First-principles data

According to MN15-L, B$_{2}$CaSe$_{4}$ (space group I4/m) (remark: doubtful) has a conduction-band effective mass of 0.93 m_e.

At the optPBE-vdW level, monoclinic Pb2MgSTeSe (space group No. 8) shows a calculated energy gap of 0.65 eV.

At the GLLB-SC level, GaAl3P4 (space group Amm2) (remark: doubtful) shows a conduction-band effective mass of 0.45 m_e.

According to GGA-PBEsol, Se$_{3}$Sn$_{2}$Sr (space group Immm) has an average volume per atom of 27.7 Å³ per atom.